| Formula | Space group | Case | Method | Remark | ⁸⁹Y isotropic hyperfine coupling constant [MHz] | ⁸⁹Y dipolar hyperfine coupling constant T (A∥ = A_iso + 2T) [MHz] |
|---|---|---|---|---|---|---|
| cubic yttria | #206 | Cu-for-Y substitution, charge -1, spin 1/2, on the Y site with 6 O at a mean 2.28 Å, about C1 symmetry, nucleus: Y with 6 O at 2.24 to 2.33 Å, 3.57 Å from the atom with the most spin | r²SCAN on HSE06 geometries | hardly checked against measurements for such a metal; the isotropic part lacks core polarization | -1.42 | -0.26 |
| HfZrO4 | Pc | Y on Zr's site next to Y on Zr's site, polar orthorhombic phase, Hf and Zr in alternate (001) planes, charge -1, spin 1/2, about C1 symmetry, nucleus: Y with 8 O at 2.15 to 3.05 Å, part of the defect, 2.4 Å from the atom with the most spin | PBEsol on HSE06 geometries | this charge is never the stable one; the isotropic part lacks core polarization | 0.84 | -0.60 |